DFT results

manganous fluoride (P4/nbm, #125)
functional: PBEsol
magnetic moment: 0.00 μ_B/atom